Simulation summary

* trigonal CdZnTe2 (space group P3m1, no. 156), -1.5% biaxial strain parallel to (0001): PET-OMAD-S (machine-learned potential) (remark: without LO-TO splitting) highest-frequency Γ mode without LO–TO splitting 178 cm⁻¹
* orthorhombic Fe2PtNi (space group Cmmm, no. 65), -1% biaxial strain parallel to (010): MACE-MPA-0 (machine-learned potential) cell volume per atom 12.8 Å3/atom
* monoclinic Y2ScInN4 (space group P2/m, no. 10): GGA-PBEsol lowest q = 0 optical phonon frequency ν_opt (minus sign if imaginary) 102.8 cm⁻¹
* Ti2V (space group P-6m2): GGA-PBE N(E) within ~0.2 eV of E_F 1.408 states/eV per atom, mean Fermi speed 2.147 10⁵ m/s